Simulation summary

N on Si's site next to a vacancy of Si in diamond cubic Si in Fd-3m (charge 0, Cs symmetry, local vibrational mode: the 2nd highest of 2) was studied in PBEsol at r²SCAN's lattice, where its harmonic vibrational frequency (64-site supercell, single k-point) equals 660 cm⁻¹.

The band of the antisymmetric deformation of CH3 bonded to Si (2 modes per cell) at the reacting site after the step O-H* + SiMe2(NMe2)2 → O-SiMe(NMe2)2* + CH4 on amorphous SiO2 surface carrying 4.1 × 10¹⁴ OH/cm² (1.5 nm² cell) was studied in rev-vdW-DF2 (remark: such values missed their lab check in r2SCAN+rVV10; one small patch, and a learned potential made the glass; the product may have lower forms), where its harmonic band position averaged over modes with intensities as weights equals 1403 cm⁻¹.